Computed values

We ran ωB97X-D3(BJ) on gaseous InH3(OH2)⁺ (doublet, in loosely held pieces, cation of: aquatrihydridoindium) and found that its minimum In-H distance is 1.668 Å and its In–O distance is 2.274 Å.
When gaseous InH3(py)⁺ (doublet, in loosely held pieces, cation of: trihydrido(pyridine)indium) is calculated with ωB97X-D3(BJ), the minimum In-H distance is 1.743 Å and the In–N distance is 4.366 Å.